Sn2Ca2AsP, slab model of the (110) surface, roughly 12 Å in thickness, outermost Ca sites occupied by Ba by r²SCAN -> vacuum work function 2.87 eV
MnFe2Ni2 (R-3m), (0001) surface, 12.0 Å film by PBEsol -> vacuum work function 4.71 eV
LaY2In (I-4m2), (100) surface, 4.8 Å film by vdW-DF-cx -> vacuum work function 1.86 eV
NiScMg (Cmcm), (001) face, 7.5 Å thick film by r²SCAN -> vacuum work function 3.62 eV
CrB-type YGe (Cmcm), (100) face, 10.6 Å thick film by PBEsol+D3(BJ) -> vacuum work function 3.78 eV
Ba2Pt, (11-20) film, about 9 Å thick, with Co for the outermost Pt by vdW-DF3-opt2 -> vacuum work function 2.41 eV
Co9MoTa2 (P-3m1), (0001) face, 12.4 Å thick film by HSE06 -> vacuum work function 5.04 eV
Ag4CuAl3 (P2/m), (110) surface, 4.9 Å film by r²SCAN+D4+SOC -> vacuum work function 4.46 eV
TiWNb2O8 (Cmmm), (010) face, 3.4 Å thick film by HSE06 -> vacuum work function 5.44 eV
ScPd4Au3 (I4/mmm), (100) surface, 10.2 Å film by HISS -> vacuum work function 4.72 eV
Cu8Ni (I4/mmm), (001) face, 3.6 Å thick film by N12 -> vacuum work function 4.38 eV
Ag2InSe2S (Cc), (010) surface, 6.2 Å film by HSE06 -> vacuum work function 6.16 eV
Ni5Ge (Cmmm), (100) face, 5.3 Å thick film by r²SCAN -> vacuum work function 4.86 eV
SnInAu (F-43m), (110) face, 11.7 Å thick film by r²SCAN+SOC -> vacuum work function 4.40 eV
RhLaMgSi2 (I-4m2), (100) face, 8.2 Å thick film by r²SCAN -> vacuum work function 3.46 eV
Y3PTe2, slab model of the (10-10) surface, thickness t ≈ 11 Å (ordered-cell indices), Se substitution at the outermost Te sites by MVS -> vacuum work function 3.34 eV
Sc6Sb3AsSe2 (C2/m), (010) face, 11.8 Å thick film by PBEsol -> vacuum work function 3.79 eV
PdZrHfMg (P4mm), (110) face, 13.8 Å thick film by HISS -> vacuum work function 3.91 eV
Sr3Mg2Au3Sn (Amm2), (010) surface, 13.5 Å film by WC -> vacuum work function 1.83 eV
Pt4AuCu (P4/mmm), (101) surface, 10.7 Å film by r²SCAN -> vacuum work function 5.20 eV
SrMg2Au (Cmcm), (110) surface, 16.4 Å film by PBEsol -> vacuum work function 3.48 eV
MgInBi (F-43m), (110) surface, 7.4 Å film by r²SCAN -> vacuum work function 4.01 eV
AuCuO2 (P6_3/mmc), (10-10) face, 5.2 Å thick film by optPBE-vdW -> vacuum work function 6.11 eV
Ni2La2Ca (Cmmm), (110) face, 12.1 Å thick film by MS-PBEl -> vacuum work function 2.45 eV
AlGaPd (I4mm), (100) face, 6.7 Å thick film by r²SCAN -> vacuum work function 4.69 eV
PtV2 (Fmmm), (001) face, 11.7 Å thick film by r²SCAN -> vacuum work function 4.85 eV
GaRh2YSi (P4/nmm), (100) face, 4.1 Å thick film by r²SCAN -> vacuum work function 4.15 eV
CoRuTa2Si2 (R-3m), (11-20) face, 5.9 Å thick film by r²SCAN+rVV10 -> vacuum work function 4.56 eV
In3Ir2TiZr2 (Amm2), (010) face, 12.9 Å thick film by PBEsol -> vacuum work function 3.97 eV
PdCoSi (P4/nmm), (100) face, 14.0 Å thick film by PBEsol -> vacuum work function 4.81 eV
SnPt7Sb2 (I4/mmm), (100) face, 7.9 Å thick film by PBEsol -> vacuum work function 4.74 eV
AgBr3 (R-3m), (10-10) surface, 12.1 Å film by PBEsol (remark: doubtful) -> vacuum work function 6.06 eV